Calculated properties

rhombohedral PdCoO2 (0001) contact on monoclinic B4C (010) by r²SCAN+rVV10 with HSE06 band edges (remark: this method failed a lab check: a barrier's change between two metals on one substrate) -> E_c − E_F at the interface 2.37 eV, E_F − E_v at the interface 1.41 eV
hexagonal Ru2B3 (10-12) contact on hexagonal CdS (10-10) by r²SCAN+rVV10 with HSE06 band edges (remark: this method failed a lab check: a barrier's change between two metals on one substrate) -> E_c − E_F at the interface 0.464 eV, E_F − E_v at the interface 1.73 eV
monoclinic MoTe2 (001) contact on tetragonal LaOBr (001) by r²SCAN+rVV10 with HSE06 band edges (remark: this method failed a lab check: a barrier's change between two metals on one substrate) -> E_c − E_F at the interface 2.02 eV, E_F − E_v at the interface 3.00 eV
monolayer WSi2N4 on TaSe2 by r²SCAN+rVV10 with HSE06 band edges (remark: this method failed a lab check: a barrier's change between two contacts, against spectra) -> E_c − E_F at the interface 2.32 eV, E_F − E_v at the interface 0.374 eV
cubic NbRh3 (100) contact on tetragonal CuAlTe2 (001) by r²SCAN+rVV10 with HSE06 band edges (remark: this method failed a lab check: a barrier's change between two metals on one substrate) -> E_c − E_F at the interface 1.76 eV, E_F − E_v at the interface 0.355 eV
P63/mmc Mg(0001) on P63/mmc MoS2(0001), fit 2 by r²SCAN+rVV10 with HSE06 band edges (remark: this method failed a lab check: a barrier's change between two metals on one substrate) -> E_c − E_F at the interface 0.548 eV, E_F − E_v at the interface 0.898 eV
Fm-3m TiN(100) on Cmce KO(010) by r²SCAN+rVV10 with HSE06 band edges (remark: this method failed a lab check: a barrier's change between two metals on one substrate) -> E_c − E_F at the interface 1.01 eV, E_F − E_v at the interface 3.23 eV
P63/mmc MnSb(10-11) on P63mc CdS(10-10) by r²SCAN+rVV10 with HSE06 band edges (remark: this method failed a lab check: a barrier's change between two metals on one substrate) -> E_c − E_F at the interface 0.182 eV, E_F − E_v at the interface 2.01 eV
Zn contact on ZnSe (110) by r²SCAN with HSE06 band edges (remark: this method failed a lab check: a barrier's change between two contacts on one III–V crystal; this method failed a lab check: a barrier's change between two nitrides or other such compounds on Si or Ge) -> E_c − E_F at the interface 0.697 eV, E_F − E_v at the interface 1.59 eV; vs measured: Zn on ZnSe: Schottky barrier for electrons = 0.85 eV ((001) face, laterally homogeneous contact)
P-6m2 WC(10-10) on I41/a BaWO4(001) by r²SCAN+rVV10 with HSE06 band edges (remark: this method failed a lab check: a barrier's change between two metals on one substrate) -> E_c − E_F at the interface 3.40 eV, E_F − E_v at the interface 2.82 eV
tetragonal TiAl3 (001) contact on cubic Cu3NbS4 (100) by r²SCAN+rVV10 with HSE06 band edges (remark: this method failed a lab check: a barrier's change between two metals on one substrate) -> E_c − E_F at the interface 0.819 eV, E_F − E_v at the interface 1.76 eV
hexagonal Ti (10-10) contact on orthorhombic BeSiN2 (100) by r²SCAN+rVV10 with HSE06 band edges (remark: this method failed a lab check: a barrier's change between two metals on one substrate) -> E_c − E_F at the interface 2.20 eV, E_F − E_v at the interface 4.30 eV
tetragonal VNi3 (101) contact on cubic CdSe (110) by r²SCAN+rVV10 with HSE06 band edges (remark: this method failed a lab check: a barrier's change between two metals on one substrate) -> E_c − E_F at the interface -0.305 eV, E_F − E_v at the interface 1.70 eV
hexagonal C (0001) contact on rhombohedral MgPdF6 (21-3-2), coincidence cell 2 by r²SCAN+rVV10 with HSE06 band edges (remark: this method failed a lab check: a barrier's change between two metals on one substrate) -> E_c − E_F at the interface 0.537 eV, E_F − E_v at the interface 3.70 eV
cubic ScPt3 (111) contact on cubic CaF2 (111), coincidence cell 3 by r²SCAN+rVV10 with HSE06 band edges (remark: this method failed a lab check: a barrier's change between two metals on one substrate) -> E_c − E_F at the interface 3.32 eV, E_F − E_v at the interface 6.17 eV
IrSi on SiGe(001) by r²SCAN with HSE06 band edges -> E_c − E_F at the interface 0.754 eV, E_F − E_v at the interface 0.280 eV